Ba6IrO2 (C2/c) / r2SCAN+rVV10 / volume dependence of the magnetic moment, ∂ln m/∂ln V -1.04 / bulk modulus of elasticity 9.5 GPa
Sr3Cu4Si4 (Immm) / r2SCAN / L* (CIELAB colour) 74 / CIELAB a* -3 / b* 11 / C* (CIELAB color) 11
RhBi4 (P4/nbm) / r2SCAN+rVV10 / shear elastic modulus 16.7 GPa / Young's modulus 46.4 GPa / transverse contraction ratio 0.39 / crystal density 11.6 g cm⁻³ / bulk modulus of elasticity 65.7 GPa / universal elastic anisotropy index 4.1 [measured: RhBi4 (α, Ia-3d): density 11.24 g/cm³ (pycnometric)]
TiNi4Zn (F-43m) / r2SCAN / volume-normalised absorption cross-section of a small spherical particle in water over 400–700 nm 14 μm²/μm³ / volume-normalised absorption cross-section of a small spherical particle in water over 700–1350 nm 3.5 μm²/μm³
CaPdZn (C2/m) / r2SCAN / unscreened Drude plasma energy 4.87 eV / smallest principal Drude plasma energy ħω_p 4.11 eV / lowest plasmon energy ħω_pl 7.16 eV / localized surface plasmon resonance quality factor −ε1/ε2 at 633 nm 0.69 / solar absorptance of an opaque sample 35 % / visible transmittance T_vis at a film thickness of 10 nm 34 %
Mg5Au (Cmcm) / r2SCAN / elastic tensor component C11 48.8 GPa / elastic tensor component C12 27.7 GPa / elastic tensor component C13 41.9 GPa / elastic tensor component C22 88.0 GPa / elastic tensor component C23 41.5 GPa / elastic tensor component C33 72.8 GPa
Li2Ga (Cmcm) / r2SCAN (remark: metallic, and in good metals electrons carry most of the heat) / Pugh's ratio B/G 1.13 / compressional wave velocity 5.04 km s⁻¹ / shear wave velocity 3.21 km s⁻¹ / average sound velocity 3.53 km s⁻¹ / Debye temperature 423 K / lower limit of lattice thermal conductivity 1.0 W/m-K
Ru2BrCl5 (Pmmn) / r2SCAN+rVV10 / ΔEf -0.75 eV per atom
NiCoO3 (P-1) / r2SCAN+U shifted to the HSE06 gap / refractive index at 589 nm in a direction 54° from the b axis 3.52 / refractive index at 589 nm in a direction 16° from the a axis 3.89 / refractive index at 589 nm at 5° to the c axis 4.53
AgNO3 (R3m) / r2SCAN / basal-plane hole effective mass 1.8 m_e / c-axis hole effective mass 12 m_e
CaHf(AsO4)2 (I-4m2) / r2SCAN + spin-orbit coupling / valence-band spin-splitting energy 0.00 meV / CB spin splitting 0.00 meV
ZrRh (Cmcm) / r2SCAN / Vzz(Zr) 3.85 ×10²¹ V/m² / EFG asymmetry (Zr) 0.72 / magnitude of CQ(Zr) 16.4 MHz / highest NQR transition frequency for Zr 4.54 MHz / Vzz(Rh) -2.67 ×10²¹ V/m² / EFG asymmetry (Rh) 0.54